Simulation summary

monoclinic La4PSeTe2 (P2/m, no. 10), on the lattice of La4PTe2S | r2SCAN | mean NN distance: 3.032 Å | avg. NN distance at the Se site (6 neighbors): 3.029 Å
rhombohedral CeFN (R-3m, no. 166), +1.8% shear strain between [1-100] and [0001] | HSE06 | mean NN distance: 2.315 Å | shortest center-to-vertex distance in the F coordination polyhedron: 2.507 Å | largest F–ligand distance in the first coordination shell: 2.839 Å
orthorhombic copper zinc germanium sulfide (Ama2, no. 40), -3% biaxial strain in the (001) plane, other dimensions held | HSE06 | mean NN distance: 2.226 Å | shortest center-to-vertex distance in the Ge coordination polyhedron: 2.168 Å | largest Ge–ligand distance in the first coordination shell: 2.255 Å
P3-NaS2V, +2% uniaxial strain along [11-20], other dimensions held | PBEsol (remark: not the ground state) | mean NN distance: 2.527 Å | shortest center-to-vertex distance in the S coordination polyhedron: 2.426 Å | largest S–ligand distance in the first coordination shell: 2.441 Å
tetragonal Sr3Tl (P4/mmm, no. 123), on the lattice of Sr3Al | r2SCAN | mean NN distance: 3.617 Å | avg. NN distance at the Tl site (8 neighbors): 3.469 Å
tetragonal GaNi7 (I4/mmm, no. 139), on the lattice of Fe7Ga | PBEsol | mean NN distance: 2.422 Å | mean first-shell distance at the Ni site: 2.556 Å
tetragonal B2FeIrLa (I-4m2, no. 119), on the lattice of ScIrFeB2 | r2SCAN | mean NN distance: 2.199 Å | avg. NN distance at the La site (16 neighbors): 2.845 Å
triclinic AuMnNi4 (P-1, no. 2), on the lattice of MnPd4Au | PBEsol | mean NN distance: 2.641 Å | avg. NN distance at the Ni site (12 neighbors): 2.753 Å
CuGaTeS (Cc), +2% biaxial strain in the (001) plane, other dimensions held | HSE06 | mean NN distance: 2.422 Å | shortest center-to-vertex distance in the Cu coordination polyhedron: 2.365 Å | largest Cu–ligand distance in the first coordination shell: 2.656 Å
BaCaCdSb2 (Cmc21), +3% uniaxial strain along [100], other dimensions held | HSE06 | mean NN distance: 3.109 Å | shortest center-to-vertex distance in the Ca coordination polyhedron: 3.197 Å | largest Ca–ligand distance in the first coordination shell: 3.486 Å
trigonal CNNb2Zr2 (P3m1, no. 156), on the lattice of Ta2Nb2CN | r2SCAN | mean NN distance: 2.173 Å | avg. NN distance at the Zr site (3 neighbors): 2.233 Å
orthorhombic Cr3Ru5 (Cmmm, no. 65), on the lattice of Cr3Ni5 | PBEsol | mean NN distance: 2.437 Å | avg. NN distance at the Ru site (12 neighbors): 2.483 Å
cubic BaMnO6SrZr (F-43m, no. 216), spins up-up-down | PBEsol | mean NN distance: 2.100 Å
tetragonal rutile vanadium dioxide, +1.5% shear strain between [110] and [001] | r2SCAN | mean NN distance: 1.909 Å | shortest center-to-vertex distance in the O coordination polyhedron: 1.905 Å | largest O–ligand distance in the first coordination shell: 1.929 Å
CaCu5-type Co5Y, +1.5% uniaxial strain along [11-20], other dimensions held | PBEsol | mean NN distance: 2.466 Å | shortest center-to-vertex distance in the Co coordination polyhedron: 2.389 Å | largest Co–ligand distance in the first coordination shell: 2.455 Å
TeO2 (C2/c), +3% shear strain between [100] and [010] | HSE06+D3 | mean NN distance: 1.904 Å | shortest center-to-vertex distance in the O coordination polyhedron: 1.902 Å | largest O–ligand distance in the first coordination shell: 2.078 Å
BaPd (Pnma), on the lattice of BaAu | PBEsol | mean NN distance: 3.039 Å | avg. NN distance at the Pd site (9 neighbors): 3.278 Å
In2ZnSiO4 (C2/m), +4.5% biaxial strain in the (001) plane, other dimensions held | r2SCAN | mean NN distance: 1.987 Å | shortest center-to-vertex distance in the In coordination polyhedron: 2.293 Å | largest In–ligand distance in the first coordination shell: 2.485 Å
LaCrO3 (R-3c), +3% biaxial strain in the (10-10) plane, other dimensions held | PBEsol | mean NN distance: 2.080 Å | shortest center-to-vertex distance in the La coordination polyhedron: 2.426 Å | largest La–ligand distance in the first coordination shell: 2.993 Å
monoclinic CrP8V (C2, no. 5), on the lattice of TiCrP8 | r2SCAN (remark: doubtful) | mean NN distance: 2.242 Å | avg. NN distance at the V site (6 neighbors): 2.439 Å
tetragonal sodium niobate (P4mm, no. 99), +5.4% shear strain between [001] and [110] | HSE06 | mean NN distance: 1.986 Å | shortest center-to-vertex distance in the O coordination polyhedron: 1.822 Å | largest O–ligand distance in the first coordination shell: 2.031 Å
orthorhombic CoGeSi (Pnma, no. 62), +2% uniaxial strain along [010], other dimensions held | r2SCAN | mean NN distance: 2.319 Å | shortest center-to-vertex distance in the Co coordination polyhedron: 2.275 Å | largest Co–ligand distance in the first coordination shell: 2.548 Å
orthorhombic BaGa2Ni (Cmcm, no. 63), +3.38% shear strain between [001] and [010] | r2SCAN | mean NN distance: 2.639 Å | shortest center-to-vertex distance in the Ni coordination polyhedron: 2.446 Å | largest Ni–ligand distance in the first coordination shell: 2.497 Å
cotunnite HfO2 (Pnma), +3% biaxial strain in the (001) plane, other dimensions held | r2SCAN | mean NN distance: 2.125 Å | shortest center-to-vertex distance in the Hf coordination polyhedron: 2.111 Å | largest Hf–ligand distance in the first coordination shell: 2.647 Å
triclinic C5H4N2O3Se2 (P-1, no. 2), on the lattice of C5H4N2O3S2 | r2SCAN+D3(BJ) | mean NN distance: 1.249 Å | avg. NN distance at the Se site (2 neighbors): 1.893 Å
tetragonal CCrNNb (P4/mmm, no. 123), +2.4% biaxial strain in the (001) plane, other dimensions held | PBEsol | mean NN distance: 2.095 Å | shortest center-to-vertex distance in the C coordination polyhedron: 2.095 Å | largest C–ligand distance in the first coordination shell: 2.227 Å
rhombohedral InNi3Sc4 (R-3m, no. 166), on the lattice of Sc4Pd3In | r2SCAN | mean NN distance: 2.768 Å | mean first-shell distance at the Ni site: 3.042 Å
cubic Ni7Rh (Fm-3m, no. 225), -2.4% biaxial strain in the (001) plane, other dimensions held | PBEsol | mean NN distance: 2.428 Å | shortest center-to-vertex distance in the Rh coordination polyhedron: 2.428 Å | largest Rh–ligand distance in the first coordination shell: 2.458 Å
TiNiSi-type CoGeMn, +3.38% shear strain between [100] and [001] | PBEsol | mean NN distance: 2.372 Å | shortest center-to-vertex distance in the Co coordination polyhedron: 2.299 Å | largest Co–ligand distance in the first coordination shell: 2.346 Å
trigonal Br3FH2Sc2 (P3m1, no. 156), +4.5% shear strain between [11-20] and [0001] | HSE06+D3 | mean NN distance: 2.322 Å | shortest center-to-vertex distance in the Br coordination polyhedron: 2.735 Å | largest Br–ligand distance in the first coordination shell: 2.993 Å
CrMn2Ir3 (Amm2), on the lattice of CrIr3Ru2 | r2SCAN | mean NN distance: 2.603 Å | avg. NN distance at the Mn site (12 neighbors): 2.692 Å
tetragonal Al2Ba2OP2 (I4/mmm, no. 139), on the lattice of Ba2Sc2P2O | r2SCAN | mean NN distance: 2.500 Å | avg. NN distance at the Al site (2 neighbors): 2.120 Å